{"formula": "Al₃RhCo₄Ir₄", "sg": "P2/m", "xc": "PET-OMat-S (machine-learned potential)", "compression modulus [GPa]": 193}